Within DFT (r2SCAN), TiNbWAl in P4mm (at 2.5 GPa) is found to have a density of states within about 0.2 eV of the Fermi level of 0.526 states/eV per atom and a mean Fermi velocity of 2.802 10⁵ m/s.

TaWMo2P4 in Pmm2 was studied in hybrid DFT (HSE06), where its density of states within about 0.2 eV of the Fermi level equals 0.347 states/eV per atom.

Within DFT-PBEsol, ZrPdSn in P63mc is found to have a density of states within about 0.2 eV of the Fermi level of 0.283 states/eV per atom, a shear modulus (Hill average) of 58.95 GPa, a Young's modulus (Hill average) of 152.8 GPa, an elastic constant C11 of 232.3 GPa, an elastic constant C12 of 120.7 GPa and an elastic constant C13 of 78.62 GPa.

Within HSEsol, ZrPdNiGe in F-43m is found to have a density of states within about 0.2 eV of the Fermi level of 0.310 states/eV per atom and a mean Fermi velocity of 5.677 10⁵ m/s.